| compound | space group | case | functional | result |
|---|---|---|---|---|
| MgGaN | P4/nmm | - | DFT (PBEsol) | ΔH_f -0.57 eV per atom |
| TaMoN2 | P-3m1 | neutral N vacancy, relative to the pure elements, supercell of 36 atoms | DFT (PBEsol) | E_form 2.91 eV |
| CoCu (11-20) surface | P-6m2 | d_slab = 6.1 Å | r2SCAN meta-GGA | DOS near E_F (about ±0.2 eV) 0.539 states/eV per atom; spin polarization ratio near the Fermi energy -53.07 %; largest atomic spin magnetic moment 2.063 μ_B |
| Al3AsP2O12 | C2 | - | MACE-MPA-0+D3(BJ) (machine-learned potential) | ΔH_f -2.61 eV per atom |